- LaBiSnO₆ [P2/c]: r2SCAN+rVV10 density 7.58 g/cm3, E_coh 5.17 eV atom⁻¹
- Ni4SeS3 [P-6m2]: r²SCAN density 5.84 g/cm3, formation energy ΔEcp relative to the most competing phases 11 meV/atom, E_coh 4.19 eV atom⁻¹
- ZrNb₃Fe₈ [P-3m1]: r²SCAN density 8.07 g/cm3, formation energy ΔEcp relative to the most competing phases 18 meV/atom, E_coh 5.25 eV atom⁻¹, DOS at EF 0.87 per eV per atom
- Co₂FeRuS₅ [Pca2₁]: r2SCAN+rVV10 density 4.77 g/cm3, formation energy ΔEcp relative to the most competing phases 150 meV/atom, E_coh 4.55 eV atom⁻¹
- La₂HfO₅ [C2/c]: r²SCAN density 7.85 g/cm3, E_coh 7.32 eV atom⁻¹
- Ba3HfO5 [P4/mmm]: r²SCAN density 6.89 g/cm3, formation energy ΔEcp relative to the most competing phases 12 meV/atom, E_coh 6.23 eV atom⁻¹
- Na₁₅Co₇O(CO₃)₁₄ [P-1]: r2SCAN+U density 3.16 g/cm3, formation energy ΔEcp relative to the most competing phases 36 meV/atom
- Hf3Ti4Fe16In [P-43m]: r²SCAN density 8.65 g/cm3, formation energy ΔEcp relative to the most competing phases -1 meV/atom, E_coh 5.00 eV atom⁻¹, DOS at EF 0.52 per eV per atom
- WSbO5 [P1]: r2SCAN+rVV10 density 7.08 g/cm3, formation energy ΔEcp relative to the most competing phases 116 meV/atom, E_coh 5.52 eV atom⁻¹
- Ag₂TaNbTe₅ [P-1]: r2SCAN+rVV10 density 8.14 g/cm3, formation energy ΔEcp relative to the most competing phases 43 meV/atom, E_coh 4.09 eV atom⁻¹, DOS at EF 0.31 per eV per atom
- Nb₂V₅MnSiB₄ [Imm2]: r²SCAN density 6.36 g/cm3, formation energy ΔEcp relative to the most competing phases 205 meV/atom, E_coh 5.85 eV atom⁻¹, DOS at EF 0.60 per eV per atom
- Sr₈Ti₇VN₁₆ [P4mm]: r²SCAN density 4.72 g/cm3, formation energy ΔEcp relative to the most competing phases 15 meV/atom, E_coh 5.58 eV atom⁻¹, DOS at EF 0.06 per eV per atom
- CdGaBiSe [P63mc]: r2SCAN+rVV10 density 6.52 g/cm3, formation energy ΔEcp relative to the most competing phases 23 meV/atom, E_coh 2.74 eV atom⁻¹, DOS at EF 0.01 per eV per atom
- double perovskite Ba₂MgMoO₆: r²SCAN density 6.14 g/cm3, formation energy ΔEcp relative to the most competing phases -38 meV/atom, E_coh 5.74 eV atom⁻¹
- ordered Sn₀.₅Si₀.₅O₂ [P2₁]: r2SCAN+rVV10 density 4.87 g/cm3, formation energy ΔEcp relative to the most competing phases 61 meV/atom, E_coh 5.72 eV atom⁻¹
- LiCaP [P63/mmc]: r²SCAN density 2.24 g/cm3, formation energy ΔEcp relative to the most competing phases 27 meV/atom, E_coh 3.53 eV atom⁻¹
- CuGa3O5 [P-6m2], no spin: r²SCAN density 6.10 g/cm3, E_coh 4.72 eV atom⁻¹
- Zr₂PtSb₄ [C2/m]: r2SCAN+rVV10 density 8.79 g/cm3, formation energy ΔEcp relative to the most competing phases 134 meV/atom, E_coh 4.80 eV atom⁻¹, DOS at EF 0.30 per eV per atom
- Li₆O₂(O₂) [C2/m]: r²SCAN density 2.11 g/cm3, E_coh 3.85 eV atom⁻¹
- La₃MoAs₅ [Pcca]: r2SCAN+rVV10 density 6.26 g/cm3, formation energy ΔEcp relative to the most competing phases 100 meV/atom, E_coh 5.00 eV atom⁻¹, DOS at EF 0.17 per eV per atom
- CuGaAl₂O₅ [C2/m]: r²SCAN density 4.87 g/cm3, formation energy ΔEcp relative to the most competing phases 64 meV/atom, E_coh 5.58 eV atom⁻¹
- Mn₄Ir₂PtGa [Imm2]: r²SCAN density 12.72 g/cm3, formation energy ΔEcp relative to the most competing phases 90 meV/atom, E_coh 4.89 eV atom⁻¹, DOS at EF 0.46 per eV per atom
- PdSnGe [Cmce]: r²SCAN density 8.39 g/cm3, formation energy ΔEcp relative to the most competing phases 132 meV/atom, E_coh 3.95 eV atom⁻¹, DOS at EF 0.38 per eV per atom
- Sr₃Co₂O₅Cl₂ [Imm2]: r2SCAN+U+rVV10 density 4.89 g/cm3
- Al₃C₂ [R-3m], spin polarization neglected: r²SCAN density 2.89 g/cm3, E_coh 5.37 eV atom⁻¹, DOS at EF 0.031 per eV per atom
- Cu₄Ti₃O₈ [P2/m]: r²SCAN density 4.91 g/cm3, formation energy ΔEcp relative to the most competing phases 57 meV/atom, E_coh 5.63 eV atom⁻¹
- Zn₄SnGe₄As₆Te [F-43m]: r²SCAN density 5.39 g/cm3, formation energy ΔEcp relative to the most competing phases 46 meV/atom, E_coh 2.96 eV atom⁻¹, DOS at EF 0.00 per eV per atom
- Rb₂LiSc₃S₆ [R3m]: r2SCAN+rVV10 density 3.10 g/cm3, formation energy ΔEcp relative to the most competing phases 31 meV/atom, E_coh 4.85 eV atom⁻¹
- KAlBi [Immm]: r²SCAN density 4.12 g/cm3, formation energy ΔEcp relative to the most competing phases 156 meV/atom, E_coh 2.45 eV atom⁻¹, DOS at EF 0.31 per eV per atom
- Zn₃O₂Se [Pca2₁]: r2SCAN+rVV10 density 5.87 g/cm3, formation energy ΔEcp relative to the most competing phases 96 meV/atom, E_coh 3.53 eV atom⁻¹
- BaZrNbSe₅ [P-6]: r²SCAN density 5.07 g/cm3, formation energy ΔEcp relative to the most competing phases 299 meV/atom, E_coh 4.65 eV atom⁻¹, DOS at EF 0.32 per eV per atom
- YInTiO₅ [Cmc2₁]: r²SCAN density 5.60 g/cm3, formation energy ΔEcp relative to the most competing phases 99 meV/atom, E_coh 6.17 eV atom⁻¹